DFT results

Calculations on K2VBr2F4 in Fmmm with r2SCAN+U shifted to the HSE06 gap yield a refractive index n (λ → ∞) of 1.66, a high-frequency dielectric constant of 2.75, a real refractive index (589 nm) of 1.70, a birefringence Δn at long wavelengths of 0.224, an optical anisotropy Δn (589 nm) of 0.282 and an Abbe value of 19.

Calculations on HgTi(AsO4)2 in C2/m with r2SCAN shifted to the HSE06 gap yield a refractive index n (λ → ∞) of 1.89, a high-frequency dielectric constant of 3.57, a real refractive index (589 nm) of 1.93, a birefringence Δn at long wavelengths of 0.107, an optical anisotropy Δn (589 nm) of 0.115 and an Abbe value of 27.

With r2SCAN shifted to the HSE06 gap, we obtain for Ba4Y2Cu6O13 in Fmmm a refractive index n (λ → ∞) of 2.43, a high-frequency dielectric constant of 5.92, a real refractive index (589 nm) of 2.78, a birefringence Δn at long wavelengths of 0.693, an optical anisotropy Δn (589 nm) of 1.162 and a direct absorption edge (α = 1 μm⁻¹) of 2.63 eV.

Calculations on Ca2CrSbO6 in P21/m with r2SCAN+U shifted to the HSE06 gap yield a refractive index n (λ → ∞) of 1.97, a high-frequency dielectric constant of 3.90, a real refractive index (589 nm) of 2.02, a birefringence Δn at long wavelengths of 0.021, an optical anisotropy Δn (589 nm) of 0.024 and an Abbe value of 33.

With r2SCAN+U shifted to the HSE06 gap, we obtain for CoMn3(PO4)4 in Pm a refractive index n (λ → ∞) of 1.94, a high-frequency dielectric constant of 3.74, a real refractive index (589 nm) of 2.08, a birefringence Δn at long wavelengths of 0.095, an optical anisotropy Δn (589 nm) of 0.102 and a direct absorption edge (α = 1 μm⁻¹) of 2.31 eV.

With r2SCAN+rVV10 shifted to the HSE06 gap, we obtain for Zn5In2Te8 in I-4m2 a refractive index n (λ → ∞) of 2.86, a high-frequency dielectric constant of 8.20, a real refractive index (589 nm) of 3.23, a birefringence Δn at long wavelengths of 0.033, an optical anisotropy Δn (589 nm) of 0.067 and a direct absorption edge (α = 1 μm⁻¹) of 1.60 eV.

With r2SCAN+rVV10 shifted to the HSE06 gap, we obtain for CsCdHSe2 in Cmme a refractive index n (λ → ∞) of 2.29, a high-frequency dielectric constant of 5.22, a real refractive index (589 nm) of 2.42, a birefringence Δn at long wavelengths of 0.176, an optical anisotropy Δn (589 nm) of 0.201 and an Abbe value of 12.

With r2SCAN shifted to the HSE06 gap, we obtain for La3YO6 in R-3 a refractive index n (λ → ∞) of 1.93, a high-frequency dielectric constant of 3.72, a real refractive index (589 nm) of 1.96, a birefringence Δn at long wavelengths of 0.009, an optical anisotropy Δn (589 nm) of 0.010 and an Abbe value of 39.

With r2SCAN+rVV10 shifted to the HSE06 gap, we obtain for K2BaSbF in P4/mmm a refractive index n (λ → ∞) of 2.55, a high-frequency dielectric constant of 6.53, a real refractive index (589 nm) of 2.78, a birefringence Δn at long wavelengths of 0.409, an optical anisotropy Δn (589 nm) of 0.153 and a direct absorption edge (α = 1 μm⁻¹) of 1.17 eV.

With r2SCAN+rVV10 shifted to the HSE06 gap, we obtain for PuO2(OH)2 in C2/m a refractive index n (λ → ∞) of 1.97, a high-frequency dielectric constant of 3.88, a real refractive index (589 nm) of 2.03, a birefringence Δn at long wavelengths of 0.302, an optical anisotropy Δn (589 nm) of 0.280 and an Abbe value of 20.

With r2SCAN+rVV10 shifted to the HSE06 gap, we obtain for Tl2PbSiTe4 in I-42m a refractive index n (λ → ∞) of 3.44, a high-frequency dielectric constant of 11.9, a real refractive index (589 nm) of 4.59, a birefringence Δn at long wavelengths of 0.319, an optical anisotropy Δn (589 nm) of 1.010 and a direct absorption edge (α = 1 μm⁻¹) of 1.41 eV.

Calculations on CdFeNpO6 in P42nm with r2SCAN+U shifted to the HSE06 gap yield a refractive index n (λ → ∞) of 2.40, a high-frequency dielectric constant of 5.78, a real refractive index (589 nm) of 2.60, a birefringence Δn at long wavelengths of 0.064, an optical anisotropy Δn (589 nm) of 0.050 and a direct absorption edge (α = 1 μm⁻¹) of 2.46 eV.